When Fᵢ in HfB₂ in P6/mmm (most stable site, F next to 3 Hf and 8 B) is calculated with r²SCAN, the net Bader charge of fluorine is -0.84 e and the Bader atomic volume of fluorine is 6.8 Å3. When an F atom (in F4S, which has no bond to the surface; bonded to S; F-S 1.55 Å; one of 2 alike) of reacted SF6 (split into F4S (with no bond to the surface) and 2 × F (on Si)) on silicon (100) surface in the 2×1 reconstruction with one fluorine atom bonded to each dimer atom (coverage 0.85 per nm²) is calculated with r²SCAN on r²SCAN+rVV10 geometries (remark: other products may be lower), the atoms-in-molecules (AIM) charge on F in the ground state is -0.66 e. We ran r²SCAN on r²SCAN+rVV10 geometries on an F atom (bonded to Hf of the surface) of reacted F2 (split into 2 × F (on Hf)) on amorphous HfO₂ with a surface fluorine density of 6.7 nm⁻² (coverage 0.84 per nm²) (remark: one small patch, and a learned potential made the glass; the surface is metastable, as it has a lower form; other products may be lower) and found that its atoms-in-molecules (AIM) charge on F in the ground state is -0.70 e, its Bader atomic charge q(F) in the core-hole final state, hole charge counted is 0.04 e and its Bader electrons gained by the adsorbate upon core-hole creation (overestimates the charge transfer) is 0.27. When the F_O-Hf_Zr complex in baddeleyite (ZrO₂) (charge +1, on the O site with 3 Zr at 2.05 to 2.16 Å, atom: F with 1 Hf at 2.15 Å, 2 Zr at 2.21 to 2.31 Å and 6 O at 2.51 to 2.78 Å, part of the defect) is calculated with r²SCAN, the QTAIM atomic charge of F in the ground state is -0.80 e. We ran r²SCAN on r²SCAN+rVV10 geometries on an F atom (in F4W; bonded to W) of the adsorbed product of the step WF5* → WF4* + F* (earlier: WF6 dissociates at its bond to F) on clean W(110) surface (coverage 0.88 per nm²) (remark: the product may have lower forms) and found that its atoms-in-molecules (AIM) charge on F in the ground state is -0.62 e, its Bader atomic charge q(F) in the core-hole final state, hole charge counted is 0.01 e and its Bader electrons gained by the adsorbate upon core-hole creation (overestimates the charge transfer) is 0.79. When an F atom (bonded to C; one of 2 alike) of intact adsorbed CF3 on Ir(111), with a quarter layer of O in fcc hollows (2×2) (coverage 0.98 per nm²) is calculated with r²SCAN on r²SCAN+rVV10 geometries (remark: a bond of the surface opens), the atoms-in-molecules (AIM) charge on F in the ground state is -0.65 e, the Bader atomic charge q(F) in the core-hole final state, hole charge counted is 0.05 e and the Bader electrons gained by the adsorbate upon core-hole creation (overestimates the charge transfer) is 0.38. We ran r²SCAN on r²SCAN+rVV10 geometries on an F atom (in F2S; bonded to S; one of 2 alike) of reacted SF4 (split into F2S (on Co) and 2 × F (on Co)) on clean Co(0001) surface (coverage 1.19 per nm²) (remark: other products may be lower) and found that its atoms-in-molecules (AIM) charge on F in the ground state is -0.64 e, its Bader atomic charge q(F) in the core-hole final state, hole charge counted is 0.00 e and its Bader electrons gained by the adsorbate upon core-hole creation (overestimates the charge transfer) is 0.81. When the F_O-V_Ge complex in α-quartz GeO₂ in P3₁21 (charge -3, atom: F with 1 Ge at 1.72 Å, part of the defect) is calculated with r²SCAN, the QTAIM atomic charge of F in the ground state is -0.71 e. We ran r²SCAN on r²SCAN+rVV10 geometries on an F atom (bonded to Si of the surface) of reacted XeF2 (split into Xe (with no bond to the surface), F (on Ge) and F (on Si)) on (100) surface of Si₀.₅Ge₀.₅ with each dimer capped by OH at silicon and H at germanium, the groups alternating sides along the row (coverage 0.82 per nm²) (remark: one random arrangement of the alloy; other products may be lower) and found that its atoms-in-molecules (AIM) charge on F in the ground state is -0.87 e, its Bader atomic charge q(F) in the core-hole final state, hole charge counted is -0.07 e and its Bader electrons gained by the adsorbate upon core-hole creation (overestimates the charge transfer) is 0.17. We ran r²SCAN on an added F atom (bonded to 1 Zr at 2.16 Å and 3 Ti at 2.20 to 2.24 Å; 1.1 Å outside the electrode's outer plane that the polarization points towards) at interstitial F (1.1 Å outside the electrode's outer plane that the polarization points towards) in a stack of TiN(111)/orthorhombic Hf₀.₅Zr₀.₅O₂/TiN(111) stack (remark: one small model of the interface; the stack's own moments are left out) and found that its fluorine net charge from Bader partitioning of the ground-state density is -0.84 e. We ran r²SCAN on r²SCAN+rVV10 geometries on an F atom (in F3S, which has no bond to the surface; bonded to S; F-S 1.58 Å; one of 2 alike) of reacted SF6 (split into F3S (with no bond to the surface) and 3 × F (on Al)) on clean Al(111) surface (coverage 0.91 per nm²) (remark: other products may be lower) and found that its atoms-in-molecules (AIM) charge on F in the ground state is -0.67 e and its range (max − min) of F 1s shifts over like atoms in the initial-state approximation is 0.05 eV. We ran r²SCAN on r²SCAN+rVV10 geometries on a surface F atom (bonded to Al; accepting an H bond from N; 0.1 Å below the adsorbate-free surface's top heavy atom; F-Al 1.68 Å) beside intact adsorbed NH3 on AlN(0001), with three F for every four top Al atoms (coverage 1.00 per nm²) (remark: the slab has an unscreened polarization field; a bond of the surface opens) and found that its atoms-in-molecules (AIM) charge on F in the ground state is -0.86 e and its Bader atomic charge q(F) in the core-hole final state, hole charge counted is -0.02 e. When an F atom (bonded to W; one of 5 alike) of intact adsorbed WF6 on (0001)-oriented β-Si₃N₄ with surface concentrations of 6.0 × 10¹⁴ OH/cm² and 6.0 × 10¹⁴ NH/cm² (coverage 0.67 per nm²) is calculated with r²SCAN on r²SCAN+rVV10 geometries (remark: the surface is metastable, as it has a lower form; a bond of the surface opens; less sure, as electrons probably drifted into a level that the hole pulls down), the Bader atomic charge q(F) in the core-hole final state, hole charge counted is 0.04 e and the Bader electrons gained by the adsorbate upon core-hole creation (overestimates the charge transfer) is 0.17. We ran r²SCAN on r²SCAN+rVV10 geometries on an F atom (bonded to 3 In of the surface) of reacted WF6 (split into F5W (on In and O) and F (on In)) on In₂O₃(111) (bixbyite, clean surface) (coverage 0.56 per nm²) (remark: other products may be lower) and found that its atoms-in-molecules (AIM) charge on F in the ground state is -0.78 e, its Bader atomic charge q(F) in the core-hole final state, hole charge counted is -0.04 e and its Bader electrons gained by the adsorbate upon core-hole creation (overestimates the charge transfer) is 0.24. When the La_Ca-O_F complex in fluorite CaF₂ (charge 0) is calculated with r²SCAN, the q_Bader(F) averaged over 3 atoms 2.4 Å from the defect center is -0.83 e, the q_Bader(Ca) averaged over 3 atoms 2.9 Å from the defect center is 1.67 e, the q_Bader(F) averaged over 3 atoms 3.0 Å from the defect center is -0.84 e, the q_Bader(F) averaged over 4 atoms 3.6 Å from the defect center is -0.85 e and the Q_F (Bader, single atom at r = 4.0 Å from the defect centre) is -0.85 e. We ran r²SCAN on r²SCAN+rVV10 geometries on an F atom (in F5W; bonded to W; F-W 1.89 Å) of the adsorbed product of the step S-H* + WF6 → S-WF5* + HF on Ge(100)-(2×1):H,SH with one of each on every dimer and all SH along the same edge of the row (coverage 0.78 per nm²) (remark: the product may have lower forms; less sure, as electrons probably drifted into a level that the hole pulls down) and found that its Bader atomic charge q(F) in the core-hole final state, hole charge counted is 0.03 e and its Bader electrons gained by the adsorbate upon core-hole creation (overestimates the charge transfer) is 0.55.